DFT results

O at the coincidence interface of Ru(0001) with N-terminated TiN(111), most stable site, one solute atom per 1.01 nm², matched at 16:13 surface cells, rotated by 13.9°, TiN strained by 0.3% and 0.3% / r2SCAN meta-GGA (remark: an idealized interface, with no sites tried inside the TiN) / minimum O-Ru distance from the solute 1.98 angstrom / Bader charge of the O solute -0.88 e / Voronoi volume of the O solute 12.6 Å^3